{"compound": "tetragonal ordered Hf0.5Ti0.5O2(100)", "space_group": "P-421m, #113", "system": "slab thickness = 9.4 Å", "method": "DFT-PBE", "ionization potential [eV]": 7.55}
{"compound": "orthorhombic tridymite (silica)", "space_group": "C2221, #20", "system": "(110) face, slab thickness = 4.4 Å", "method": "DFT-PBEsol", "ionization potential [eV]": 8.37, "expt.": "SiO2 (amorphous): ionisation energy 9.4 eV"}
{"compound": "Cd2Hg3SeTe4", "space_group": "Imm2", "system": "(100) surface, 4.6 Å film", "method": "DFT-PBEsol", "ionization potential [eV]": 5.21}
{"compound": "wurtzite aluminum arsenide(10-10)", "space_group": "P63mc, #186", "system": "slab thickness = 13.8 Å", "method": "DFT-HSE06", "ionization potential [eV]": 5.77, "expt.": "AlAs (F-43m): ionisation energy 6 eV"}
{"compound": "rhombohedral B2NP(11-20)", "space_group": "R3m, #160", "system": "slab thickness = 7.2 Å", "method": "DFT (LDA)", "ionization potential [eV]": 5.22}
{"compound": "orthorhombic ordered W0.5Mo0.5Te2", "space_group": "Pmma, #51", "system": "2D sheet, 1-layer slab", "method": "rev-vdW-DF2", "ionization potential [eV]": 5.00}
{"compound": "orthorhombic AlGaInSb3(100)", "space_group": "Imm2, #44", "system": "slab thickness = 4.4 Å", "method": "DFT-HSE06", "ionization potential [eV]": 5.21}
{"compound": "monoclinic HfNa2O4Zn(010)", "space_group": "C2/m, #12", "system": "slab thickness = 6.3 Å", "method": "DFT-r2SCAN", "ionization potential [eV]": 5.14}
{"compound": "SSb2SeTe", "system": "2D sheet", "method": "MS2", "remark": "doubtful", "ionization potential [eV]": 5.18}
{"compound": "Sc2Se2Te", "system": "neutral Se vacancy (6-fold site) in a sheet, 35-atom cell", "method": "DFT-PBEsol", "remark": "doubtful", "ionization potential [eV]": 5.30}
{"compound": "tetragonal Ca2F6Sr(100)", "space_group": "I4/mmm, #139", "system": "slab thickness = 3.9 Å", "method": "DFT-PBEsol", "ionization potential [eV]": 7.22}
{"compound": "orthorhombic ordered W0.5Mo0.5S2", "space_group": "Pmma, #51", "system": "2D sheet, N = 2 layers", "method": "PBE0@PBE", "ionization potential [eV]": 6.02}
{"compound": "tetragonal ordered Rb0.5K0.5Cl(110)", "space_group": "P4/mmm, #123", "system": "slab thickness = 6.3 Å", "method": "DFT (LDA)", "ionization potential [eV]": 6.23}
{"compound": "trigonal As2Ga3Sb(11-20)", "space_group": "P3m1, #156", "system": "slab thickness = 6.2 Å", "method": "DFT-PBEsol", "ionization potential [eV]": 4.90}
{"compound": "Bi2NbVO8", "space_group": "I-4m2", "system": "(100) surface, 3.7 Å film", "method": "DFT-PBEsol", "ionization potential [eV]": 7.30}
{"compound": "trigonal NiSeTe(11-20)", "space_group": "P3m1, #156", "system": "slab thickness = 3.7 Å", "method": "revPBE", "ionization potential [eV]": 4.41}
{"compound": "orthorhombic magnesium silicon nitride(100)", "system": "slab thickness = 13.2 Å", "method": "DFT-PBE", "ionization potential [eV]": 4.60}
{"compound": "silicon phosphide", "system": "2D sheet", "method": "PBE+D3(BJ)", "ionization potential [eV]": 6.03}
{"compound": "BaAg2TiSe4", "space_group": "I222", "system": "(010) surface, 7.5 Å film", "method": "DFT-PBE", "ionization potential [eV]": 5.64}
{"compound": "quartz-type germanium dioxide(0001)", "system": "slab thickness = 11.5 Å", "method": "PW91", "ionization potential [eV]": 8.20}
{"compound": "tetragonal ordered InP0.8Sb0.2(100)", "space_group": "I-4m2, #119", "system": "slab thickness = 8.5 Å", "method": "optB88-vdW", "ionization potential [eV]": 4.82}
{"compound": "ordered HgSbSe2.5S0.5", "system": "2D sheet", "method": "HSE06@PBE", "remark": "doubtful", "ionization potential [eV]": 6.06}
{"compound": "zirconium disulfide", "system": "2D sheet", "method": "DFT-PBEsol", "ionization potential [eV]": 6.37}
{"compound": "rhombohedral ordered In0.5Ga0.5S", "space_group": "R3m, #160", "system": "2D sheet, N = 4 layers", "method": "HSE06@PBE", "remark": "doubtful", "ionization potential [eV]": 6.65}
{"compound": "α-CdSO4", "space_group": "Pmn21", "system": "(100) surface, 9.8 Å film", "method": "DFT-PBEsol", "ionization potential [eV]": 7.65}
{"compound": "β-silicon nitride(0001)", "system": "slab thickness = 5.8 Å", "method": "revPBE+D3", "ionization potential [eV]": 6.01}
{"compound": "corundum-type In2O3", "space_group": "R-3c", "system": "(10-11) surface, 6.9 Å film", "method": "DFT-PBE", "ionization potential [eV]": 7.84, "expt.": "In2O3 (Ia-3): ionisation energy 8.15 eV"}
{"compound": "diamond-cubic Ge", "space_group": "Fd-3m", "system": "(110) surface, 6.1 Å film, hydrogen-capped", "method": "DFT-r2SCAN", "ionization potential [eV]": 4.69}
{"compound": "hexagonal potassium phosphide(0001)", "space_group": "P63/mmc, #194", "system": "slab thickness = 15.2 Å", "method": "PBE+D3", "ionization potential [eV]": 2.11}
{"compound": "In2PAs", "space_group": "I-42d", "system": "(110) surface, 4.2 Å film", "method": "DFT-PBEsol", "ionization potential [eV]": 5.24}
{"compound": "rhombohedral Cd2IP(11-20)", "space_group": "R3m, #160", "system": "slab thickness = 4.3 Å", "method": "DFT-r2SCAN", "ionization potential [eV]": 5.84}
{"compound": "Hf3S5Se", "system": "2D sheet", "method": "DFT-r2SCAN", "ionization potential [eV]": 6.57}